Simulation summary

With HSE, we obtain for monoclinic barium carbonate a calculated band gap of 6.27 eV.